DFT results

## W3TaN4 (space group Pmm2), substitutional tin on the tungsten site (site 2 of 3), sublattice concentration 1/12
r²SCAN+D3(BJ)+SOC results
near-Fermi-level density of states (DOS, window half-width ≈ 0.4 eV): 0.334 states/eV per atom

## Pd4Ti4Zr3Hf (space group I4mm)
r²SCAN results
mass density: 8.254 g/cm3
mean nearest-neighbour (NN) spacing: 2.811 angstrom
a: 4.501 angstrom
c-axis lattice parameter: 21.24 angstrom
average bond length from Zr to its 14 closest atoms: 3.095 angstrom
average bond length from Hf to its 14 closest atoms: 3.075 angstrom

## Ga3In5S8 (space group Cm)
PET-OMat-S+D3(BJ) (machine-learned potential) results
isotropic shear modulus μ (Hill approximation): 18.23 GPa
Hill-averaged Young's modulus: 45.68 GPa
max. Γ phonon freq. (computed cell): 329.6 1/cm
ΔH_mix relative to GaS (P63/mmc) and InS (P63/mmc): 16.84 meV/atom
isotropic Poisson ratio (VRH): 0.253

## ZnGeO3 (space group Pnma), P substituting for Zn, 25% P
r²SCAN results
remark: doubtful: the cells may differ in a second way, such as a distortion that only some of them made, so their differences needn't come from the stated change
computed largest energy gap near the Fermi level: 0.826 eV
computed occupied-unoccupied gap: 0.264 eV

## Mg7ZnO8 (space group P4/mmm), Ag substituting for Mg (site 4 of 4), 1 in 28
GGA-PBEsol results
total spin moment per cell: 1 μB
largest single-site spin moment (m_max): 0.382 μB

## Al2GaCa(001) surface (space group Pnma), 16.9 Å thin film
GGA-PBEsol results
remark: doubtful
near-Fermi-level density of states (DOS, window half-width ≈ 0.2 eV): 0.373 states/eV per atom

## Ag7Au2 (space group P-31m)
r²SCAN results
cell volume per atom: 17.3 Å3/atom

## In3AsSb2(010) surface (space group Cmc21), 9.3 Å thin film
PET-OMat-S (machine-learned potential) results
surface energy per unit area: 0.21 J/m2

## Ta12MoW5 (space group P-1), far pair
r²SCAN results
minimum Mo–Mo separation: 4.628 angstrom

## Zn5SSe2Te2 (space group I-4m2)
PET-OMAD-S (machine-learned potential) results
softest optical mode frequency at q = 0 (negative if unstable): 45.61 1/cm

## Ni12Pt2Si7 (space group P-6)
SOGGA results
remark: doubtful: it includes the strain energy of another functional's geometry
formation energy per atom: -0.65 eV per atom

## β-TaLi3O4, substitutional vanadium on the tantalum site, sublattice concentration 1/4
GGA-PBEsol results
substitution energy: 1.80 eV

## Ag6GeSO8 (space group I41/amd), substitutional molybdenum on the silver site (5-fold site), sublattice concentration 1/12
r²SCAN+D3(BJ)-ATM results
remark: doubtful: the run may have ended in a false, metastable or unconverged electronic or spin state
substitution energy: 0.37 eV

## Fe8Ta3Mg (space group P3m1), neutral iron monovacancy (site 4 of 4), 36-atom simulation cell
GGA-PBEsol results
remark: doubtful
mean outward displacement of first-shell atoms from the defect site: -0.068 angstrom
maximum atomic displacement in the host lattice: 0.085 angstrom

## Zr2HfS3Te3 (space group P1), freestanding sheet, 3 monolayers
rVV10 results
computed band gap: 0.00 eV

## V2Zn3O8 (space group R-3m)
HISS results
elastic-constant Debye temperature TD: 500.7 K